DFT results

Compound, Space group, Theory, Result
NaP₂ (sodium phosphide), #12, r2SCAN, average volume of sodium atoms by Bader partitioning 10.2 Å3; average volume of phosphorus atoms by Bader partitioning 26.8 Å3
ordered Na₀.₅Li₀.₅PO₃, #15, r2SCAN, average volume of sodium atoms by Bader partitioning 7.8 Å3; average volume of lithium atoms by Bader partitioning 3.2 Å3; average volume of phosphorus atoms by Bader partitioning 2.9 Å3; average volume of oxygen atoms by Bader partitioning 16.3 Å3
ordered Ba₀.₈Ca₀.₂Zn, #123, r2SCAN, average volume of barium atoms by Bader partitioning 31.2 Å3; average volume of calcium atoms by Bader partitioning 16.0 Å3; average volume of zinc atoms by Bader partitioning 35.5 Å3
Ti-Nb-Mo compound TiNbMo₄, #65, r2SCAN, average volume of titanium atoms by Bader partitioning 10.3 Å3; average volume of niobium atoms by Bader partitioning 15.4 Å3; average volume of molybdenum atoms by Bader partitioning 17.6 Å3
ZnBeF₄ (zinc beryllium fluoride), #82, r2SCAN, average volume of zinc atoms by Bader partitioning 11.5 Å3; average volume of beryllium atoms by Bader partitioning 1.3 Å3; average volume of fluorine atoms by Bader partitioning 17.1 Å3
V3PN, Cmcm, r2SCAN, average volume of vanadium atoms by Bader partitioning 9.4 Å3; average volume of phosphorus atoms by Bader partitioning 16.9 Å3; average volume of nitrogen atoms by Bader partitioning 9.7 Å3
PtCs₂Cl₄F₂, #139, r²SCAN+rVV10, average volume of cesium atoms by Bader partitioning 36.1 Å3; average volume of platinum atoms by Bader partitioning 13.4 Å3; average volume of chlorine atoms by Bader partitioning 28.8 Å3; average volume of fluorine atoms by Bader partitioning 17.4 Å3
ZrWMn, Imma, r2SCAN, average volume of zirconium atoms by Bader partitioning 14.6 Å3; average volume of tungsten atoms by Bader partitioning 21.2 Å3; average volume of manganese atoms by Bader partitioning 14.9 Å3
Na₂MnIr₂S₆ (sodium manganese iridium sulfide), #12, r2SCAN, average volume of sodium atoms by Bader partitioning 9.5 Å3; average volume of manganese atoms by Bader partitioning 9.5 Å3; average volume of iridium atoms by Bader partitioning 15.8 Å3; average volume of sulfur atoms by Bader partitioning 25.1 Å3
Ta-Ru-Ga compound TaRu₅Ga₄, #123, r2SCAN, average volume of tantalum atoms by Bader partitioning 12.1 Å3; average volume of ruthenium atoms by Bader partitioning 16.6 Å3; average volume of gallium atoms by Bader partitioning 11.2 Å3
RbBeI₃ (rubidium beryllium iodide), #12, r²SCAN+rVV10, average volume of rubidium atoms by Bader partitioning 30.9 Å3; average volume of beryllium atoms by Bader partitioning 2.6 Å3; average volume of iodine atoms by Bader partitioning 51.3 Å3
Ag₂RbAsS₄, #121, r²SCAN+rVV10, average volume of rubidium atoms by Bader partitioning 24.5 Å3; average volume of silver atoms by Bader partitioning 22.6 Å3; average volume of arsenic atoms by Bader partitioning 14.2 Å3; average volume of sulfur atoms by Bader partitioning 26.6 Å3
Li₃N₂H₄I, #36, r2SCAN, average volume of lithium atoms by Bader partitioning 3.6 Å3; average volume of nitrogen atoms by Bader partitioning 20.4 Å3; average volume of hydrogen atoms by Bader partitioning 4.9 Å3; average volume of iodine atoms by Bader partitioning 54.7 Å3
Sc-Ti-Pd compound Sc₂TiPd₉, #123, r2SCAN, average volume of scandium atoms by Bader partitioning 9.9 Å3; average volume of titanium atoms by Bader partitioning 9.6 Å3; average volume of palladium atoms by Bader partitioning 17.2 Å3
Nb₂Si (niobium silicide), #62, r2SCAN, average volume of niobium atoms by Bader partitioning 15.7 Å3; average volume of silicon atoms by Bader partitioning 18.2 Å3
Pt-Ag-Au compound PtAg₅Au₄, #123, r2SCAN, average volume of platinum atoms by Bader partitioning 18.2 Å3; average volume of silver atoms by Bader partitioning 15.5 Å3; average volume of gold atoms by Bader partitioning 18.8 Å3